Computed values

compound; system; method; result
reaction Ta((CH3)3CN)(N(CH3)2)2(NH3)* → Ta((CH3)3CN)(HN(CH3)2)(N(CH3)2)(NH2)* on N-terminated ε-TaN(10-11); -; rev-vdW-DF2; "nitrogen-hydrogen distance in the activated complex (bond being broken) 1.29 Å; N-H bond length in the transition state (forming bond) 1.30 Å; modulus of the imaginary harmonic frequency of the transition structure on a rigid slab 1200 cm^-1; net Bader charge of the adsorbate at the transition state -0.27 e; ZPE difference between transition state and initial state -0.21 eV"
dissociation of adsorbed Mo(NH3)(CO)3 into adsorbed Mo(NH2)(CO)3 and H on Mo/N-terminated β-Mo2N(001); -; rev-vdW-DF2; "nitrogen-hydrogen distance in the activated complex (bond being broken) 1.38 Å; modulus of the imaginary harmonic frequency of the transition structure on a rigid slab 1268 cm^-1; net Bader charge of the adsorbate at the transition state -1.92 e; ZPE difference between transition state and initial state -0.20 eV"
Ti(NH)Cl3*-to-Ti(HCl)NCl2* step over the N/Ti-terminated TiN(100) facet; -; rev-vdW-DF2; "nitrogen-hydrogen distance in the activated complex (bond being broken) 2.99 Å; Cl-H bond length in the transition state (forming bond) 1.30 Å; modulus of the imaginary harmonic frequency of the transition structure on a rigid slab 142 cm^-1; net Bader charge of the adsorbate at the transition state -0.79 e; ZPE difference between transition state and initial state -0.08 eV"
elementary step NH3* → NH2* + H* on C6H6-covered Mo(110) with 1.1 preadsorbed C6H6 per nm²; 1.75 nm² surface supercell; rev-vdW-DF2; "nitrogen-hydrogen distance in the activated complex (bond being broken) 1.32 Å; modulus of the imaginary harmonic frequency of the transition structure on a rigid slab 1278 cm^-1; net Bader charge of the adsorbate at the transition state -0.34 e; ZPE difference between transition state and initial state -0.19 eV"
elementary step N2H4* → NH2NH* + H* on NH-covered Ru(0001) with 5.9 preadsorbed NH per nm²; 1.02 nm² surface supercell; rev-vdW-DF2; "nitrogen-hydrogen distance in the activated complex (bond being broken) 1.50 Å; modulus of the imaginary harmonic frequency of the transition structure on a rigid slab 868 cm^-1; net Bader charge of the adsorbate at the transition state -0.18 e; ZPE difference between transition state and initial state -0.23 eV"